Simulation summary

[GFN1-xTB (tight binding)] ordered W0.5Mo0.5S2, Sc_{Mo} defect in a sheet, 1 in every 6 substituted (remark: doubtful): calculated widest gap near the Fermi level = 0.409 eV
[r2SCAN] CrFePd5Pt (Amm2): formation energy = -0.18 eV/atom
[r2SCAN] Nb3Zn (No. 223), Zn_{Nb}^{0} defect, 32-atom supercell: density of states within about 0.4 eV of the Fermi level = 1.050 states/eV per atom
[PBEsol+D3] Rb2CdCl2Br2 (No. 139), Te_{Br} defect, 1 in every 10 substituted: calculated widest gap near the Fermi level = 1.760 eV, calculated gap between filled and empty levels = 0.000 eV
[r2SCAN] Co5Pt7 (Cm): lattice constant a = 11.27 Å, lattice constant b = 3.818 Å, lattice constant c = 8.547 Å
[SevenNet-l3i5 (machine-learned potential)] Nb2Fe (No. 140), Mn_{Fe} defect, 1 in every 8 substituted: substitution energy = 0.10 eV
[HSE06] (100) VRh surface (No. 65), 14.4-Å-thick slab: calculated band gap = 0.00 eV
[MACE-MPA-0 (machine-learned potential)] ordered InSb0.75P0.25 (No. 215): longitudinal speed of sound in a polycrystal = 3.584 km/s, transverse speed of sound in a polycrystal = 1.838 km/s, elastic Debye temperature = 190.1 K
[HSE06] CsAgBr2Cl (I4/mmm), neutral Br-on-Ag antisite (4-fold site), 30-atom cell (remark: doubtful): net spin moment of the cell = 0.000 μB
[r2SCAN+D3(BJ)-ATM] SrCuO2 (Cmcm), Ag substituting for Sr, 1 in 8: density of states within about 0.4 eV of the Fermi level = 0.164 states/eV per atom
[LC-ωPBE] stannite Cu2HgSiTe4, Ge_{Si} defect, 1 in every 5 substituted: calculated widest gap near the Fermi level = 5.500 eV, calculated gap between filled and empty levels = 5.500 eV
[vdW-DF2] (100) Be2SnGeP4 surface (No. 82), 10.5-Å-thick slab (remark: doubtful: the cells may differ in a second way, such as a distortion that only some of them made, so their differences needn't come from the stated change): electron affinity = 4.40 eV
[r2SCAN+rVV10] Ti3Ru2Cu (No. 123), Au_{Cu} defect, 1 in every 4 substituted: substitution energy = -0.53 eV
[HSE12] (110) Zr3Ti2Ag surface (No. 123), 10.8-Å-thick slab: work function = 3.86 eV
[HSE06] MgZn4S3Te2 (Cm), neutral Cu interstitial, 30-atom cell, from the pure elements (remark: doubtful: it includes the strain energy of another functional's geometry): formation energy = 2.01 eV
[SOGGA] Ba3Ti2SnO9 (No. 35), Sn_{Ti}^{0} defect, vs. pure elements, 30 atoms/cell (remark: doubtful: it includes the strain energy of another functional's geometry): formation energy = 4.43 eV
[r2SCAN+D3(BJ)] (010) Mg2Zn3SSe4 surface (No. 44), 8.1-Å-thick slab: electron affinity = 3.52 eV
[r2SCAN+D3(BJ)] TiAl2Br8 (No. 15): lattice constant a = 18.17 Å, lattice constant b = 7.940 Å, lattice constant c = 12.45 Å
[PBEsol+D3(BJ)] Cu7P (No. 225), H_{i}^{0} defect, Cu-rich case, periodic cell with 32 atoms (remark: doubtful: it includes the strain energy of another functional's geometry): formation energy = 0.31 eV
[PBEsol] Pd2AsTe (No. 14), Sb_{As} defect, 1 in every 8 substituted: density of states within about 0.4 eV of the Fermi level = 0.463 states/eV per atom
[PBEsol] (001) PdSnS surface (No. 198), 6.1-Å-thick slab: surface energy = 0.73 J/m2
[PBEsol] FeHgO (No. 12): shortest distance between two atoms = 1.808 Å
[HSE06] TiMnPtAl (No. 216): calculated smallest direct gap = 1.729 eV, hole mass (harmonic mean over directions) = 0.502 m_e
[optB88-vdW] HfNi2ZnAl4 (I4/mmm), W substituting for Hf, 1 in 4 (remark: doubtful: it includes the strain energy of another functional's geometry): substitution energy = 1.43 eV
[PBEsol] (100) SrMnGe surface (No. 129), 4.0-Å-thick slab: surface energy = 1.10 J/m2
[MN12-SX] SrPt2B (No. 153): density of states within about 0.4 eV of the Fermi level = 0.296 states/eV per atom
[PBEsol] NpAl4 (No. 15), Ni_{Al} defect (12-fold site), 1 in every 24 substituted (remark: not the ground state): density of states within about 0.4 eV of the Fermi level = 1.480 states/eV per atom, spin polarisation near the Fermi level = 66.75 %, largest spin moment on one atom = 3.411 μB
[EAM (force field)] (001) Co2PdNi6 surface (No. 12), 21.3-Å-thick slab: surface energy = 2.14 J/m2
[PBEsol] Na3InSb2 (No. 14), Ge_{Sb} defect (site 3 of 4), 1 in every 16 substituted: calculated gap between filled and empty levels = 0.000 eV
[PBEsol] (311) Pt3Al surface (No. 221), 4.7-Å-thick slab: density of states within about 0.2 eV of the Fermi level = 0.679 states/eV per atom
[HSE06] LiAgCuTaTe4 (P222): calculated band gap = 1.70 eV
[HSE12] (10-10) K2MnGeF6 surface (No. 148), 7.0-Å-thick slab: largest spin moment on one atom = 4.266 μB